Calculated properties

SiClN(C(CH3)(NCH3))(CH3) adsorbed on Si-terminated NiSi2(111) | rev-vdW-DF2 | net QTAIM charge on the adsorbate -0.23 e | Δφ on adsorption at 1.15 nm² per adsorbate -1.26 eV | highest unscaled harmonic adsorbate frequency ω_max 3070 cm^-1
c-CH2CH2CH2CH2CH/Rh(211) | rev-vdW-DF2 | net QTAIM charge on the adsorbate -0.04 e | Δφ on adsorption at 1.07 nm² per adsorbate -0.83 eV | highest unscaled harmonic adsorbate frequency ω_max 3002 cm^-1
CH3CH2CHC/Ru(10-11) adsorption system | rev-vdW-DF2 | net QTAIM charge on the adsorbate -0.58 e | Δφ on adsorption at 0.93 nm² per adsorbate -0.51 eV | highest unscaled harmonic adsorbate frequency ω_max 3014 cm^-1
CCCHCCHO adsorbed on Cu(111) | rev-vdW-DF2 | net QTAIM charge on the adsorbate -1.06 e | Δφ on adsorption at 0.9 nm² per adsorbate -0.52 eV | highest unscaled harmonic adsorbate frequency ω_max 2996 cm^-1
H2O adsorbate on 4H-SiC(0001) with a complete Si–H termination layer, coverage 1.02 × 10¹⁴ cm⁻², molecular state | r²SCAN+rVV10 | net atoms-in-molecules (Bader) charge on the adsorbate -0.01 e | adsorption-induced vacuum level shift 0.01 eV
Ta(NH2)I2 adsorbed on (10-11)-oriented ε-TaN terminated by nitrogen atoms | rev-vdW-DF2 (remark: some starts fell apart, so it may be short-lived) | net QTAIM charge on the adsorbate -0.34 e | Δφ on adsorption at 1.12 nm² per adsorbate -0.04 eV | highest unscaled harmonic adsorbate frequency ω_max 3393 cm^-1
Ti(HCl)(NH2)Cp adsorbed on N/Ti-terminated TiN(100) | rev-vdW-DF2 (remark: some starts fell apart, so it may be short-lived) | net QTAIM charge on the adsorbate -0.10 e | Δφ on adsorption at 1.07 nm² per adsorbate -0.14 eV | highest unscaled harmonic adsorbate frequency ω_max 3433 cm^-1
CH3CH2CHC adsorbed on the Al-terminated Al3Ti(110) surface | rev-vdW-DF2 | net QTAIM charge on the adsorbate -1.73 e | Δφ on adsorption at 1.4 nm² per adsorbate -0.24 eV | highest unscaled harmonic adsorbate frequency ω_max 3013 cm^-1
HNMe2 adsorbed on α-quartz SiO2(0001) with 9.7 geminal silanols per nm², coverage 0.70 per nm², intact | r²SCAN+rVV10 | net atoms-in-molecules (Bader) charge on the adsorbate 0.23 e | adsorption-induced vacuum level shift -0.94 eV
NH3 adsorbed on C6H6-precovered Mo(110) with 1.7 C6H6 per nm², 1.75 nm² surface supercell | rev-vdW-DF2 | net QTAIM charge on the adsorbate 0.02 e | work function change upon adsorption, ΔΦ -0.21 eV | highest unscaled harmonic adsorbate frequency ω_max 3418 cm^-1
atomic S on OH-terminated amorphous Al2O3 (7.2 OH nm⁻²), coverage of 0.90 nm⁻² | r²SCAN+rVV10 (remark: one small patch, and a learned potential made the glass; the surface is metastable, as it has a lower form; at best metastable, as a reacted form is lower in r2SCAN+rVV10) | net atoms-in-molecules (Bader) charge on the adsorbate -0.18 e | adsorption-induced vacuum level shift 0.38 eV | magnitude of the net Hirshfeld spin moment on the adsorbate 0.00 Bohr magnetons
SiI3 surface species on C54-TiSi2(131) with Si and Ti in the outermost layer (axis lengths a < b < c) | rev-vdW-DF2 (remark: some starts fell apart, so it may be short-lived) | net QTAIM charge on the adsorbate -0.76 e | Δφ on adsorption at 1.11 nm² per adsorbate 0.42 eV | highest unscaled harmonic adsorbate frequency ω_max 339 cm^-1